Computed values

* monoclinic ZrO2, substitutional Pt impurity at the Zr site (PtZr), charge +2, spin 1, about C1 symmetry, nucleus: Zr with 7 O at 2.06 to 2.26 Å, 4.33 Å from the atom with the most spin: PBEsol on HSE06 geometries (remark: hardly checked against measurements for such a metal; a lower, rearranged state exists; the isotropic part is numerically unsure by about 3 MHz; the isotropic part lacks core polarization) isotropic ⁹¹Zr hyperfine coupling a -3.72 MHz